Simulation summary

DFT (r2SCAN) gives Sc3Mg3Pd2 (space group P-62m) a crystal elongation from the Wulff construction of 1, a flatness of the equilibrium crystal shape of 1.05, an area fraction of the dominant facet family in the Wulff shape of 42 %, a ⟨γ⟩_Wulff of 1.17 J/m2, a formation energy at a particle size of 5 nm of -0.296 eV per atom and a Wulff shape sphericity Ψ of 0.96.